First-principles data

Formula & Case & Method & Remark & Result \\
\hline
m-hafnium(IV) oxide & Cd_Hf center, charge -1, spin 1/2, about C1 symmetry & PBEsol on HSE06 geometries & this charge is never the stable one & total spin population on the Cd atoms 0.04 electrons; total spin population on the Hf atoms -0.02 electrons; total spin population on the O atoms 0.99 electrons \\
gallium mononitride (GaN) & (Cd_Ga–Mg_Ga) defect complex, charge -1, spin 1/2, about Cs symmetry & DD-PBE0 on HSE06 geometries & - & total spin population on the Cd atoms 0.05 electrons; total spin population on the Ga atoms -0.01 electrons; total spin population on the Mg atoms 0.00 electrons; total spin population on the N atoms 0.96 electrons \\